[r²SCAN molecular dynamics] free monolayer of h-BN, one impact of a neutral 5 eV F atom, incident along the normal, on a line that passes 0.71 Å from B at the top and 0.73 Å from N at the top, slab at 0 K, depths below the host's highest atom, negative above it (remark: one trajectory, not a mean): depth of the projectile (at 115 fs) = -1.39 Å, depth of the projectile (at 156.8 fs) = -1.38 Å, depth of the projectile (at 198.7 fs) = -1.49 Å
[r²SCAN molecular dynamics] bare Ru(0001), one impact of a neutral 15 eV Ar atom, incident along the normal, on a line that passes 0.77 Å from Ru at the top and 1.30 Å from Ru 2.0 Å below the top, slab at 0 K, depths below the host's highest atom, negative above it (remark: one trajectory, not a mean): depth of the projectile (at 1.3 fs) = -4.04 Å, depth of the projectile (at 8.9 fs) = -3.39 Å, depth of the projectile (at 16.6 fs) = -2.74 Å, depth of the projectile (at 24.3 fs) = -2.09 Å, depth of the projectile (at 35.2 fs) = -1.37 Å, depth of the projectile (at 52.2 fs) = -1.46 Å
[r²SCAN molecular dynamics] bare a-Al₂O₃, one impact of a neutral 50 eV Ar atom, projectile launched perpendicular to the surface, aimed to miss oxygen 1.5 Å deep by 0.83 Å and aluminum 1.9 Å deep by 1.21 Å, 0 K substrate, depths taken from the highest host atom, negative above it (remark: one trajectory, not a mean; a learned potential made the glass): depth of the projectile (at 0.8 fs) = -1.77 Å, depth of the projectile (at 5 fs) = -1.12 Å, depth of the projectile (at 9.2 fs) = -0.48 Å, depth of the projectile (at 13.5 fs) = 0.15 Å, depth of the projectile (at 17.1 fs) = 0.60 Å, depth of the projectile (at 19.1 fs) = 0.82 Å
[r²SCAN molecular dynamics] bare TiN(100), one impact of a neutral 5 eV Cl atom, incident along the normal, aimed at a point 0.1 Å from the highest Ti atom, on a line that passes 0.10 Å from Ti 0.2 Å below the top and 0.10 Å from N 2.2 Å below the top, slab at 0 K, depths below the host's highest atom, negative above it (remark: one trajectory, not a mean): depth of the projectile (at 76.1 fs) = -2.85 Å, depth of the projectile (at 97.8 fs) = -3.49 Å, depth of the projectile (at 170.7 fs) = -4.25 Å, depth of the projectile (at 223.6 fs) = -3.06 Å, depth of the projectile (at 292.1 fs) = -2.30 Å, depth of the projectile (at 367.6 fs) = -2.76 Å
[r²SCAN molecular dynamics] bare a-InGaZnO₄, one impact of a neutral 5 eV F atom, incidence along the normal, b = 1.69 Å to O at the top and b = 0.10 Å to In at depth 1.2 Å below the top, aimed 0.1 Å from the highest In atom, slab at 0 K, depths referenced to the host's highest atom, positive below, negative above (remark: one trajectory, not a mean; a learned potential made the glass): depth of the projectile (at 56.4 fs) = -1.34 Å, depth of the projectile (at 74.4 fs) = -1.99 Å
[r²SCAN molecular dynamics] initially clean buckled-dimer Si(100)-p(2×2) with 13.5 F atoms added per nm², one impact of a neutral 50 eV Ar atom, angle of incidence 55° (normal = 0°), 1.98 Å from F 1.0 Å above the top and 0.81 Å from F 0.9 Å above the top, 0 K, depth below the topmost host atom, negative for positions above it (remark: the slab is thin for this impact; one trajectory, not a mean): depth of the projectile (at 26.2 fs) = -1.91 Å, depth of the projectile (at 30.9 fs) = -1.61 Å, depth of the projectile (at 44.8 fs) = -1.32 Å, depth of the projectile (at 72.6 fs) = -2.19 Å, depth of the projectile (at 92.5 fs) = -2.92 Å, depth of the projectile (at 122.6 fs) = -4.09 Å
[r²SCAN molecular dynamics] restructured a-Si₃N₄ with NH₂ and NH, one impact of a neutral 50 eV Ar atom, impinging normally, impact parameters 1.32 Å (N, 3.1 Å below the top) and 1.86 Å (N, 2.8 Å below the top), slab 0 K, depth below the host's uppermost atom, negative if above (remark: the slab is thin for this impact; one trajectory, not a mean; a learned potential made the glass): depth of the projectile (at 0.8 fs) = -0.95 Å, depth of the projectile (at 5 fs) = -0.30 Å, depth of the projectile (at 9.2 fs) = 0.35 Å, depth of the projectile (at 13.4 fs) = 0.99 Å, depth of the projectile (at 17.6 fs) = 1.63 Å, depth of the projectile (at 22.9 fs) = 2.35 Å
[r²SCAN molecular dynamics] α-cristobalite SiO2(101) with 4.9 Cl per nm², one impact of a neutral 25 eV Ar atom, incident along the normal, aimed at a point 0.1 Å from the highest Si atom, on a line that passes 0.79 Å from Cl 1.9 Å above the top and 0.10 Å from Si at the top, slab at 0 K, depths below the host's highest atom, negative above it (remark: one trajectory, not a mean): depth of the projectile (at 40.1 fs) = -2.51 Å, depth of the projectile (at 51 fs) = -2.23 Å, depth of the projectile (at 74.7 fs) = -1.79 Å, depth of the projectile (at 131 fs) = -1.81 Å, depth of the projectile (at 242 fs) = -3.57 Å, depth of the projectile (at 315.5 fs) = -4.78 Å
[r²SCAN molecular dynamics] bare monoclinic HfO2(-111), one impact of a neutral 25 eV Ar atom, incident at 55° from the normal, on a line that passes 1.80 Å from Hf 1.2 Å below the top and 1.58 Å from O 0.4 Å below the top, slab at 0 K, depths below the host's highest atom, negative above it (remark: one trajectory, not a mean): depth of the projectile (at 36.8 fs) = -0.74 Å, depth of the projectile (at 43.3 fs) = -0.55 Å, depth of the projectile (at 63.8 fs) = -0.54 Å, depth of the projectile (at 89.1 fs) = -1.31 Å, depth of the projectile (at 112.7 fs) = -2.19 Å, depth of the projectile (at 147 fs) = -3.46 Å
[r²SCAN molecular dynamics] Mo(110)-(2×1)-O, 0.5 ML O in threefold hollow sites, one impact of a neutral 25 eV Xe atom, incident along the normal, on a line that passes 0.97 Å from Mo 0.1 Å below the top and 1.70 Å from Mo at the top, slab at 0 K, depths below the host's highest atom, negative above it (remark: one trajectory, not a mean): depth of the projectile (at 61.2 fs) = -1.19 Å, depth of the projectile (at 103.1 fs) = -1.04 Å, depth of the projectile (at 187.1 fs) = -1.85 Å, depth of the projectile (at 268.1 fs) = -3.06 Å, depth of the projectile (at 340.1 fs) = -4.30 Å, depth of the projectile (at 412.1 fs) = -5.49 Å